Computed values

With DFT (r2SCAN), we obtain for CsCl-type AlRh a magnetization M of 0.00 μB/atom.
Calculations on NbO2Cl (#11) with r2SCAN+rVV10 yield an interlayer sliding barrier of 3.47 meV/Å² and a sliding energy barrier (higher value if there are two interlayer gaps) of 3.47 meV/Å².
With r2SCAN+rVV10, we obtain for PbI2 (#160) a ρ_calc of 6.08 g/cm³, a formation energy ΔE_cp relative to the most competing phases of 43 meV atom⁻¹ and an energy of cohesion of 2.69 eV atom⁻¹. Measurements on PbI2 (P-3m1) find a cohesive energy of 2.02 eV per atom (heats of formation). Measurements on PbI2 (hexagonal (brucite type), P-3m1) find a density of 6.16 g/cm³.
Calculations on Sc2LiCCl2 (#164) (face: (0 0 1)) with PET-OMat, on slabs that it relaxed and DFT didn't yield a weighted surface energy of the Wulff shape (slabs relaxed by MLIP only) of 0.39 J/m², an area fraction of the dominant facet family in the Wulff shape (slabs relaxed by MLIP only) of 53 %, a Wulff shape flatness (slabs relaxed with an MLIP only) of 2.84, an elongation of the equilibrium crystal shape from slabs relaxed only with a machine-learning interatomic potential of 1, an equilibrium morphology sphericity from slabs optimized solely with a machine learning force field of 0.72 and a fraction of the equilibrium crystal shape covered by {001} facets, from slabs relaxed only with a machine-learned potential of 53 %.
Calculations on TiHfZn2N4 (#6) with a fit to the RPA's screening (on r2SCAN's bands) yield a range-separation parameter of 1.47 Å⁻¹.
Calculations on orthorhombic PbCsBr3 (#62) with hybrid DFT (HSE06) yield a theoretical smallest direct gap of 2.65 eV.
Calculations on HfAs (P-6m2) with r2SCAN+rVV10 yield a volume of 19.8 Å3/atom.
Calculations on the (210) face of GaPtBa (#198) with r2SCAN+rVV10 yield a surface energy per unit area of 0.90 J/m².
Calculations on SnSiS4 (#12) with r2SCAN+rVV10 yield a ρ_calc of 3.37 g/cm³ and an energy of cohesion of 4.02 eV atom⁻¹.
Calculations on ZnMg3Ca2N4 (#164) with DFT (r2SCAN) yield a formation energy per atom of -0.89 eV atom⁻¹.
With hybrid DFT (HSE06), we obtain for spinel Y2CaS4 a theoretical smallest direct gap of 3.53 eV.
Calculations on SnZr2C MAX phase with DFT (r2SCAN) yield a formation energy per atom of -0.88 eV atom⁻¹.